When a neutral missing As atom in GaAlNAs (space group P222_1) (32-atom cell, chemical potentials of the pure elements) is calculated with HSE06 hybrid DFT (remark: doubtful: it includes the strain energy of another functional's geometry), the defect formation energy is 0.18 eV.
When a neutral interstitial H atom in Co7Pd (space group P-6m2) (cobalt-rich, 24 atoms/cell) is calculated with DFT (PBEsol), the defect formation energy is -0.10 eV.
We ran SOGGA11 on a neutral missing As atom in ordered HfAs0.5P0.5 (space group P6_3/mmc) (32-atom cell, chemical potentials of the pure elements) and found that its defect formation energy is 3.88 eV.
When a neutral missing C atom (site 3 of 3) in Ti3Nb2Al2C3 (space group R3m) (40-atom cell, chemical potentials of the pure elements) is calculated with r2SCAN meta-GGA, the defect formation energy is 3.34 eV.
We ran SCAN+rVV10 on a neutral missing Si atom in YRuSi (space group P4/nmm) (24-atom cell, chemical potentials of the pure elements) (remark: doubtful: it includes the strain energy of another functional's geometry) and found that its defect formation energy is 4.53 eV.
When a neutral S interstitial in Cd4SSe3 (space group Pm) (32-atom cell, from the pure elements) is calculated with HSE06 hybrid DFT (remark: doubtful: it includes the strain energy of another functional's geometry), the defect formation energy is 1.59 eV.
We ran DFT (PBEsol) on neutral antisite K on the Rb sublattice in ordered Rb0.5K0.5CdAs (space group P-3m1) (24-atom cell, chemical potentials of the pure elements) and found that its defect formation energy is 0.00 eV.
We ran DFT (PBEsol) on a neutral missing Ni atom (next to 2 Fe and 10 Ni) in FeNi7 (space group I4/mmm) (iron-rich, 32 atoms/cell) and found that its defect formation energy is 1.80 eV.
When a neutral Ga vacancy (next to 3 Al and 9 Ga) in AgGa3Al (space group P63mc) (40-atom cell, from the pure elements) is calculated with SevenNet-l3i5 (machine-learned potential), the defect formation energy is 0.21 eV.
When a neutral missing vanadium atom in Nb7V (space group I4/mmm) (vanadium-rich, 32 atoms/cell) is calculated with r2SCAN meta-GGA, the defect formation energy is 2.68 eV.
We ran r²SCAN+D3(BJ)-ATM on a neutral missing Zn atom in ordered Cd0.75Zn0.25S0.5Te0.5 (space group Pm) (32-atom cell, chemical potentials of the pure elements) and found that its defect formation energy is 3.08 eV.
We ran PET-OMAD-S (machine-learned potential) on neutral antisite S on the W sublattice in ordered TaW0.5Mo0.5S4 (space group P3m1) (48-atom cell, chemical potentials of the pure elements) (remark: doubtful: it includes the strain energy of another functional's geometry) and found that its defect formation energy is 5.61 eV.
When a neutral O interstitial in La3MnGaS7 (space group P63) (24-atom cell, from the pure elements) is calculated with r2SCAN meta-GGA (remark: not the ground state), the defect formation energy is -0.68 eV.
When a neutral missing Nb atom (site 3 of 6) in Nb14WPt (space group Cmmm) (32-atom cell, chemical potentials of the pure elements) is calculated with N12 (remark: doubtful: it includes the strain energy of another functional's geometry), the defect formation energy is 3.55 eV.
When a neutral missing Mg atom (site 3 of 3) in Mg3Zn3S4Te2 (space group P3m1) (36-atom cell, chemical potentials of the pure elements) is calculated with PET-OMAD-S (machine-learned potential), the defect formation energy is 2.26 eV.
When a neutral missing Mg atom in CaMg2MnSe4 (space group Fmmm) (32-atom cell, chemical potentials of the pure elements) is calculated with DFT-LDA (remark: doubtful: it includes the strain energy of another functional's geometry), the defect formation energy is 2.76 eV.